At the r²SCAN level, an In atom (bonded to 6 O; to 5 O without the defect; 1.99 Å from the defect) at an O vacancy (charge +2; the missing O was bonded to 2 In and 1 Zn; nearest metals In at 2.0 Å, In at 2.1 Å, Zn at 2.3 Å, Ga at 3.1 Å and Zn at 3.2 Å) in low-density a-InGaZnO4 (ρ = 5.24 g/cm³) (remark: such values missed their lab check, which had only other elements; a learned potential made the glass; includes a lasting rearrangement of the glass) shows a ¹¹⁵In NMR quadrupolar coupling parameter C_Q of 342 MHz and a quadrupolar asymmetry of 0.60. According to r²SCAN, an In atom (bonded to 6 O; 3.90 Å from the defect) at interstitial H (charge -1; as H on metal; nearest metals In at 1.9 Å, In at 1.9 Å, In at 2.6 Å, In at 2.6 Å and In at 3.8 Å) in amorphous In2O3 (remark: such values missed their lab check, which had only other elements; a learned potential made the glass; usually not the lowest form at this charge) has a ¹¹⁵In NMR quadrupolar coupling parameter C_Q of 193 MHz and a quadrupolar asymmetry of 0.80.